First-principles data

With r2SCAN, we obtain for NaHgP in P6$_{3}$/mmc a magnetization M of 0.00 μ_B/atom. With r2SCAN+rVV10, we obtain for ScSnSbS$_{5}$ in P2$_{1}$/m a D$_{calc}$ of 3.95 g/cc, a decomposition energy ΔE$_{d}$ (compound minus competing phases) of 17 meV/atom and a cohesive energy per atom of 4.20 eV/atom.